First-principles data

Task: estimate the ωB97M-V//ωB97X-D3(BJ) result for the gas-phase dissociation IrH⁻ → Ir + H⁻ (remark: not checked against measurements; includes a large, rough spin-orbit shift).
Answer: D(0 K) 3.40 eV

Task: estimate the r2SCAN+rVV10 result for WO2Cl2 adsorbed on the bare (111) facet of Cu (coverage 1.14 per nm², reacted: split into WO2Cl (on Cu) and Cl (on Cu), 1 W-Cl bond opened) (remark: this method missed its lab check; other products may be lower).
Answer: adsorption energy with surface reaction, referenced to the gas-phase molecule (exothermic negative) -1.85 eV

Task: estimate the r2SCAN ΔSCF on r2SCAN+rVV10 geometries result for a C atom (in C14H17Ru; bonded to 2 H and 2 C; one of 2 alike) of the adsorbed product of the step Ru(EtCp)2 → C14H17Ru* + H* (Ru(EtCp)2 dissociates at a C-H bond of an ethyl's CH3) on adsorbate-free Ru(0001) (coverage 0.99 × 10¹⁴ cm⁻²) (remark: not checked against measurements; the product may have lower forms; the hole is probably overscreened in this small cell; a charge-transfer final state, so the main line may lie higher).
Answer: core-level C 1s binding-energy shift (relative to C bonded to 2 H and 2 C in gaseous Ru(EtCp)2, after adding the adsorbate-free surface's work function) 0.85 eV and final-state (screening) part of the C 1s shift (relative to C bonded to 2 H and 2 C in gaseous Ru(EtCp)2, after adding the adsorbate-free surface's work function) -1.10 eV

Task: estimate the r2SCAN+rVV10 with PBEsol's Born charges and ε∞ result for (Ba + Ta)-doped rutile TiO2 (16-f.u. cell, Ti sites substituted with 1 Ba and 2 Ta) (most stable configuration found, fully relaxed cell, P1 symmetry, parent rutile axes a ≤ b, monodomain response at 0 K and fixed strain) (remark: this method missed its lab check; the rutile cell is partly reconstructed; the rutile cell can't hold a distortion that may lower it; the cell is polar, so this may be a frozen ferroelectric's response; undoped rutile TiO2 comes out much too soft).
Answer: smallest principal value of the zero-frequency dielectric tensor 44.5, intermediate principal static dielectric constant 159 and highest principal value of the static permittivity tensor 183